First-principles data

When V2Rh3Pt (#65) (+4.5% [010]/[001] shear strain) is calculated with MACE-MPA-0 (machine-learned potential), the strain energy per atom is 10.54 meV/atom and the shearing stress (τ) is 5.267 GPa.
When rock-salt NbC (+3.38% [110]/[001] shear strain) is calculated with MACE-MPA-0 (machine-learned potential), the strain energy per atom is 5.710 meV/atom and the shearing stress (τ) is 4.730 GPa.